Within r²SCAN, LaPd₆Sn₄ (space group P6̄m2, No. 187) is found to have a width of the photon-energy range with indefinite permittivity of 0.00 eV, a chroma of 5, a L* value of 77, a colour coordinate a* of -1, a CIELAB yellow-blue coordinate b* of 5 and a minimum plasma energy over polarizations of 3.27 eV.
Within r²SCAN, Ti₆CSe₂ (space group P6̄2m, No. 189) is found to have a width of the photon-energy range with indefinite permittivity of 0.00 eV, a chroma of 5, a L* value of 80.9, a colour coordinate a* of 0.00, a CIELAB yellow-blue coordinate b* of 5 and a minimum plasma energy over polarizations of 2.06 eV.
Zr₁₀Sn₃Bi₃ (space group P6̄2m, No. 189) was studied in r2SCAN+rVV10, where its width of the photon-energy range with indefinite permittivity equals 0.00 eV, its chroma equals 6, its L* value equals 76, its colour coordinate a* equals -3, its CIELAB yellow-blue coordinate b* equals 5 and its minimum plasma energy over polarizations equals 1.33 eV.
ZrAuGa (space group P6̄m2, No. 187) was studied in r²SCAN, where its width of the photon-energy range with indefinite permittivity equals 0.00 eV, its chroma equals 6, its L* value equals 79, its colour coordinate a* equals -5, its CIELAB yellow-blue coordinate b* equals 4 and its minimum plasma energy over polarizations equals 1.96 eV.
Within r²SCAN, BaPd₂In₃ (space group Cmcm, No. 63) is found to have a width of the photon-energy range with indefinite permittivity of 0.00 eV, a chroma of 4, a L* value of 78, a colour coordinate a* of 0.00, a CIELAB yellow-blue coordinate b* of 4 and a minimum plasma energy over polarizations of 3.43 eV.
Within r²SCAN, Hf₃B₄ (space group Immm, No. 71) is found to have a width of the photon-energy range with indefinite permittivity of 0.00 eV, a chroma of 2, a L* value of 70, a colour coordinate a* of 2, a CIELAB yellow-blue coordinate b* of 0.0 and a minimum plasma energy over polarizations of 3.38 eV.
Within r2SCAN+rVV10, RaY₂O₂ (space group I4/mmm, No. 139) is found to have a width of the photon-energy range with indefinite permittivity of 0.00 eV, a chroma of 14, a L* value of 66, a colour coordinate a* of -7, a CIELAB yellow-blue coordinate b* of 13 and a minimum plasma energy over polarizations of 1.15 eV.
Zr₃AlC₂ MAX phase was studied in r2SCAN+rVV10, where its width of the photon-energy range with indefinite permittivity equals 0.00 eV, its chroma equals 1, its L* value equals 73, its colour coordinate a* equals -1, its CIELAB yellow-blue coordinate b* equals 0.0 and its minimum plasma energy over polarizations equals 1.73 eV.